Calculated properties

BiS2 in C2/m, #12, As dopant on a S site, on the 4i (0.42, 0, 0.47) site / r2SCAN+rVV10 with HSE06 band edges / emission width at 300 K (electron capture at charge 0) 0.35 eV
kyanite (Al2SiO5), Al-on-Si antisite defect, on the 2i (0.31, 0.29, 0.67) site / r2SCAN with HSE06 band edges (remark: further charges may be stable) / emission width at 300 K (electron capture at charge 0) 0.85 eV
Ba2MgSi2O7 in C2/c, Li on Mg's site / r2SCAN with HSE06 band edges (remark: further charges may be stable) / emission width at 300 K (electron capture at charge 0) 0.80 eV
alpha-CaSiN2, N self-interstitial / r2SCAN with HSE06 band edges (remark: further charges may be stable) / emission width at 300 K (electron capture at charge 0) 0.74 eV
PbUO4 in Pbcm, interstitial H / r2SCAN with HSE06 band edges / emission width at 300 K (hole capture at charge 0) 0.62 eV
beta-AlGaO3, Mg dopant on a Ga site / r2SCAN with HSE06 band edges (remark: further charges may be stable) / emission width at 300 K (electron capture at charge 0) 0.75 eV
Ca2HfZrO6 in P21/c, Al on Hf's site / r2SCAN with HSE06 band edges (remark: further charges may be stable) / emission width at 300 K (electron capture at charge 0) 0.73 eV
AlCu2BSe4 in I-4, #82, Mg dopant on a Cu site, 2c position, (x, y, z) = (0, 0.5, 0.25) / r2SCAN with HSE06 band edges / emission width at 300 K (hole capture at charge -1) 0.35 eV
Ba2TiSi2O8 in P4bm, N on O's site, site 2b at 0.5 0 0.37 / r2SCAN with HSE06 band edges / emission width at 300 K (electron capture at charge 0) 0.74 eV
W2Sr3O9 in C2/c, #15, La dopant on a Sr site, Wyck. 4e, frac. coords [0, 0.24, 0.25] / r2SCAN with HSE06 band edges (remark: further charges may be stable) / emission width at 300 K (hole capture at charge 0) 0.63 eV
bixbyite In2O3, interstitial Cl atom / DD-RSH-CAM (remark: further charges may be stable) / emission width at 300 K (hole capture at charge -1) 0.66 eV
SrO3 in Aea2, #41, Cl dopant on an O site, Wyckoff site 8b, x = 0.12, y = 0.14, z = 0.62 / r2SCAN with HSE06 band edges (remark: further charges may be stable) / emission width at 300 K (electron capture at charge 0) 0.78 eV